Calculated properties

transition-state theory on HSE06-D3(BJ)//r2SCAN+rVV10 predicts that the etch step (*Si)SiH2Cl + HCl(g) → *SiH + SiH2Cl2(g) (HCl breaking the last Si-Si back bond) on Si(111), with one H on each top Si atom (1.15 nm² cell) (remark: r2SCAN+rVV10 missed its lab check on barriers) has a log10 of the rate of crossing the barrier in s⁻¹ (from the gas at 1 Torr, per free site, 25 °C) of -19.7, a log10 of the rate of crossing the barrier in s⁻¹ (from the gas at 1 Torr, per free site, 250 °C) of -10.2, a log10 of the rate of crossing the barrier in s⁻¹ (from the gas at 1 Torr, per free site, 600 °C) of -5.1, a log10 of the rate constant of crossing the barrier in s⁻¹ (from the adsorbed state, 25 °C) of -14.1 and a log10 of the rate constant of crossing the barrier in s⁻¹ (from the adsorbed state, 250 °C) of -3.2.

transition-state theory on RPBE//r2SCAN+rVV10 gives the etch step (*O)3Si(OH) + HI(g) → (*O)3SiI + H2O(g) (HI replacing OH) on amorphous SiO2 surface with 4.1 OH nm⁻² (site with one Si atom initially bonded to four O atoms (1.59, 1.61, 1.64, 1.65 Å), 1.45 nm² surface cell) (remark: r2SCAN+rVV10 missed its lab check on barriers; a lower path may exist; one patch of a glass that a learned potential made; one site of one small amorphous model; the surface is metastable, as it has a lower form) a log10 of the rate of crossing the barrier in s⁻¹ (from the gas at 1 Torr, per free site, 25 °C) of -26.4, a log10 of the rate of crossing the barrier in s⁻¹ (from the gas at 1 Torr, per free site, 250 °C) of -13.9 and a log10 of the rate of crossing the barrier in s⁻¹ (from the gas at 1 Torr, per free site, 600 °C) of -7.2.